First-principles data

Q: What does r2SCAN+SOC give for the Nb6VPd (100) surface (space group I4/mmm) (11.4 Å thick layer) (remark: doubtful: it includes the strain energy of another functional's geometry)?
A: The specific surface energy is 2.25 J/m².

Q: What does HSE06+D3 give for InRhBr6 (space group C2)?
A: The volume is 29.8 Å3/atom.

Task: estimate the HSE result for LaCoAl (space group P2_1/c).
Answer: theoretical energy gap 0.00 eV

Q: What does WC give for the SrTiO3 (010) surface (space group P2_1/m) (5.8 Å thick layer)?
A: The theoretical minimum direct band gap is 3.657 eV.
In experiments on bulk SrTiO3 (cubic perovskite), the smallest direct gap is 3.75 eV (298 K, Gamma-Gamma).

Task: estimate the HISS+SOC result for the LiZrRhSn (110) surface (space group F-43m) (4.5 Å thick layer).
Answer: ionization energy 3.21 eV

Task: estimate the OFR2 result for Cu6Ru6NbIr3 (space group P3m1).
Answer: density of states within about 0.4 eV of the Fermi energy 0.805 states/eV per atom

Task: estimate the r2SCAN+D3(BJ) result for S_Se (site 1 of 4) in In3GaSe4 (space group P-6m2) (on 1 of 24 sublattice sites).
Answer: energy of substitution -0.10 eV

Q: What does r2SCAN+rVV10 give for ZrIrSi (space group Pnma)?
A: The density of states within about 0.4 eV of the Fermi energy is 0.498 states/eV per atom.